Simulation summary

## the aqueous cleavage of the Si-O bond of Si(OSiH3)F2-OSiH3 (a cluster model of SiO2) by water (helped by NH4⁺), 3 further explicit waters, etchant at 1 mol/L, associative path
ωB97M-V/SMD//B3LYP-D4 results
remark: this method missed its lab check
ΔE$_{elec}$ of the reactant complex vs. separated reactants: -31.6 kJ mol⁻¹
electronic energy of the Si–O bond-forming first transition state with respect to the separated reactants: -25.2 kJ mol⁻¹
electronic energy of INT1 (adduct) relative to the isolated reactants: -35.9 kJ mol⁻¹
electronic energy of the second transition state (hydrogen transfer) with respect to the isolated reactants: -23.3 kJ mol⁻¹
electronic energy change on forming the second intermediate (an adduct) from the isolated reactants: -40.5 kJ mol⁻¹
third-step (H transfer) transition-state electronic energy relative to the reactants at infinite separation: -22.6 kJ mol⁻¹

## Cl⁻ + Al(NH3)⁺ ion-pair channel of gas-phase AlCl(NH3) under electron impact
CCSD(T)//ωB97X-D3(BJ) results
remark: not checked against measurements
E$_{th}$ (thermochemical, 0 K): 6.56 eV

## silicon (100) surface, initially bare with p(2×2) buckled dimers, after adsorption of 0.8 × 10¹⁴ HF molecules/cm², reaction HF(g) → HF(surface, split or whole), 1.18 nm² cell
HSE06//r²SCAN+rVV10 results
remark: r2SCAN+rVV10 missed its lab check on metals
mean reaction energy between zero coverage and this coverage: -2.94 eV

## gas-phase dissociation InMe2(SMe) → InMe2 + SMe
B2GP-PLYP-D3(BJ)//ωB97X-D3(BJ) results
remark: not checked against measurements
energy required to break the bond at T = 0 K: 3.13 eV

## methylated amorphous SiO$_2$ with 2.8 Si-CH$_3$/nm² and 1.4 OH/nm² (model of SiOCH), reaction OH* + Hacac → acac* + H2O (Hacac = acetylacetone (enol)), 1.45 nm² cell, gas at 10 Pa
transition-state theory on ωB97M-V//r²SCAN+rVV10 results
remark: r2SCAN+rVV10 missed its lab check on sticking probabilities; a higher saddle may lie on the way; a lower path may exist; one patch of a glass that a learned potential made; the slab may have a lower form
k$_B$ T² d ln k/dT for the reaction from the adsorbed state at 250 °C: 1.28 eV
log10 of the rate constant from the adsorbed state in s⁻¹ at 250 °C: -0.2
log k$_b$ (base 10, backward reaction, s⁻¹) at 250 °C: 7.9
lg of the reactive collision probability at the surface at 250 °C: -10.5

## a-SiC:H with 42 at.% H (modeled as Si$_{40}$C$_{44}$H$_{60}$), reaction Si-Si + NH3 → Si-NH2 + H-Si of one molecule with one Si-Si bond, at one 2.39 Å bond picked for a low transition state, with the attacked Si bonded to 2 C and 2 Si, and the leaving Si to 1 H, 2 C and 1 Si at angles of 98°, 116° and 116° to the bond
rev-vdW-DF2 on r²SCAN+rVV10 geometries results
remark: the same calculation in r2SCAN+rVV10 missed its lab check on reaction energies; the glass is a bond-switching model
reaction energy relative to the gas-phase molecule and the pristine glass (negative = exothermic): 0.01 eV

## Si0.5Ge0.5(100)-(2×1), with one H on each dimer atom, Mo atom (in Cl2HMoO; bonded to O, H and 2 Cl, and to Ge of the surface) of reacted MoO2Cl2 (split into Cl2HMoO (with H from the slab, on Ge) and O (on Si)), coverage 0.82 per nm²
r²SCAN on r²SCAN+rVV10 geometries results
remark: one random arrangement of the alloy; other products may be lower; less sure, as electrons probably drifted into a level that the hole pulls down
Bader atomic charge q(Mo) in the core-hole final state, hole charge counted: 1.46 e
increase in the adsorbate's Bader electron population with the core hole (an overestimate of the charge transfer): 0.72

## rhombohedral InGaZnO$_4$ (R3m) with W substituting for 25% of the Ga (3.1×10²¹ dopants per cm³), crystal with Ga and Zn in separate layers, periodic array of neutral dopants, at the undoped r2SCAN lattice, site symmetry m
DFT-r2SCAN results
remark: not checked against measurements; another form is close in energy, and other methods may prefer it
average W nearest-neighbor distance: 2.018 Å
minimum nearest-neighbor bond length d$_{min}$ of W: 1.907 Å
longest W nearest-neighbor bond length: 2.057 Å
W off-center displacement: 0.29 Å
mag. moment/dopant: 2.6 μB
average bond length of the replaced host atom before doping: 1.932 Å